Crystal & Space group & Case & Functional & Remark & Result \\
\hline
KAlTi2O6 & Amm2 & - & MACE-MPA-0 (machine-learned potential) & - & lowest optical phonon at the zone centre (negative if imaginary) 93.16 cm⁻¹ \\
LiGdOS & P4/nmm & -0.5% biaxial strain in the (001) plane & PBE & - & volume 16.1 Å³ per atom \\
Sc2LuAlO6 & P-6m2 & - & PBEsol & - & volume 11.9 Å³ per atom \\
Hf4CSb4 & I4/mmm & - & PET-OMat-S (machine-learned potential) & - & volume 30.7 Å³ per atom \\
InGa2P3 & P3m1 & -3% uniaxial strain along [0001] & PET-OMat-S (machine-learned potential) & - & volume 22.3 Å³ per atom \\
GeSi2C2Sn & Imm2 & +0.75% biaxial strain in the (010) plane & PBEsol & - & volume 14.9 Å³ per atom \\
TiPtSiGe & Pmc21 & +1.5% biaxial strain in the (001) plane & r2SCAN & - & density of states within about 0.2 eV of the Fermi level 0.498 states/eV per atom; energy relative to the unstrained cell 3.697 meV/atom; mean in-plane stress, positive in tension 2.443 GPa \\
SnGe3Si2N8 & Pm & +1.5% shear strain between [001] and [010] & PBE+D3 & - & mean electron effective mass 0.30 electron masses \\
TiMoCo & Ima2 & +1.2% biaxial strain in the (100) plane & EAM (force field) & - & energy relative to the unstrained cell 3.782 meV/atom; mean in-plane stress, positive in tension 3.364 GPa \\
Cs2NaCuO2 & C2/m & - & PBEsol & - & formation energy -1.03 eV per atom \\
Pb2HfZrO6 & R3m & at 6 GPa & rev-vdW-DF2 & - & hole mass (harmonic mean over directions) 0.700 m_e \\
Ga6Te3SeS2 & - & 2D sheet & HSE06@PBE & - & calculated band gap 2.07 eV \\
PtNiAl3 & P3m1 & - & PET-OMat-S (machine-learned potential) & - & shear modulus (Hill average) 76.20 GPa; Young's modulus (Hill average) 193.4 GPa; elastic constant C11 228.3 GPa; elastic constant C12 97.01 GPa; elastic constant C13 80.74 GPa; elastic constant C33 287.9 GPa \\
BiSbS3 & Immm & - & r2SCAN & - & density 5.580 g/cm³; mean distance to the nearest neighbour 2.639 Å; lattice constant a 4.462 Å; lattice constant b 5.073 Å; lattice constant c 22.45 Å; mean distance from the S site to its 6 nearest neighbours 3.005 Å \\
TiTa3Co8 & P3m1 & - & PBEsol & - & formation energy -0.27 eV per atom \\
HfCoB & P-62m & - & MACE-MPA-0 (machine-learned potential) & - & volume 11.7 Å³ per atom \\
FeIr2Ni & P4/mmm & - & RPBE & not the ground state & density of states within about 0.2 eV of the Fermi level 1.358 states/eV per atom; mean Fermi velocity 3.118 10⁵ m/s; spin polarisation near the Fermi level -9.64 %; largest spin moment on one atom 2.453 μB \\
VPtTe4 & P2/m & at 4 GPa & r2SCAN+rVV10 & - & calculated band gap 0.00 eV \\
Zr10Al7 & P-31m & - & PBEsol & - & volume 20.0 Å³ per atom \\
Sb3Al2N2P3 & R3m & at 2.5 GPa & CHGNet 0.3.0 (machine-learned potential) & - & volume 19.3 Å³ per atom \\
Al4As3P & P-43m & - & PBEsol & - & elastic constant C44 52.96 GPa; Poisson's ratio (Hill average) 0.272; Vickers hardness (empirical estimate) 6.163 GPa; longitudinal speed of sound in a polycrystal 6.206 km/s; transverse speed of sound in a polycrystal 3.474 km/s; elastic Debye temperature 408.9 K \\
rock-salt SnTe & Fm-3m & +2.4% uniaxial strain along [110] & vdW-DF-cx & - & energy relative to the unstrained cell 2.213 meV/atom; uniaxial stress, positive in tension 1.016 GPa \\
TiVO4 & Pmn21 & - & r2SCAN+D3(BJ)-ATM & - & net magnetic moment 0.17 μB per atom \\
Fe3Co2Ni & Cmmm & -0.75% biaxial strain in the (010) plane & PBE & - & longest distance from Co to its first shell of neighbours 2.982 Å; strain normal to the (010) plane 0.680 % \\